Simulation summary

[r²SCAN] amorphous InGaZnO4 of low density (5.24 g/cm³), Ga atom (bonded to 4 O; 3.12 Å from the defect) at an O vacancy (charge +2; the missing O was bonded to 2 In and 1 Zn; nearest metals In at 2.0 Å, In at 2.1 Å, Zn at 2.3 Å, Ga at 3.1 Å and Zn at 3.2 Å) (remark: such values missed their lab check; a learned potential made the glass; includes a lasting rearrangement of the glass): ⁷¹Ga quadrupole coupling constant (C_Q) = 27.2 MHz, electric field gradient asymmetry parameter = 0.62